First-principles data

crystal	case	theory	result
Ge-doped m-Hf0.5Zr0.5O2 (P21/c), 6.25 cat% Ge	lattice-matched to the polar phase's (001) plane under +3% biaxial strain, own minimum-energy orientation, cation disorder from a single Hf15Zr15Ge2O64 SQS	r2SCAN+rVV10	mean Bader charge of Ge 2.51 e; mean Bader charge of Hf 2.72 e; mean Bader charge of Zr 2.68 e; mean Bader charge of O -1.35 e
Ge-substituted ZrO2 with the tetragonal P42/nmc structure and an Ge cation fraction of 6.25%	lattice-matched to the polar phase's (111) plane under +1% biaxial strain, own minimum-energy orientation, cation disorder from a single Zr30Ge2O64 SQS	r2SCAN+rVV10	mean Bader charge of Ge 2.48 e; mean Bader charge of Zr 2.70 e; mean Bader charge of O -1.34 e